{"formula": "Tl2HgSnTe4", "sg": "I-42m", "xc": "r²SCAN", "formation enthalpy [eV per atom]": -0.3}
{"formula": "orthorhombic Hf2MgO5", "sg": "Cmcm, no. 63", "xc": "r²SCAN", "formation enthalpy [eV per atom]": -3.6}
{"formula": "Sr2Bi4Ti5O18", "sg": "Aea2", "xc": "r²SCAN+rVV10", "shear modulus of elasticity [GPa]": 66, "Young's modulus [GPa]": 163}
{"formula": "tetragonal In2AgAsSe2", "sg": "I-4m2, no. 119", "case": "(001) surface", "xc": "r²SCAN", "γ_surf [J m⁻²]": 0.2}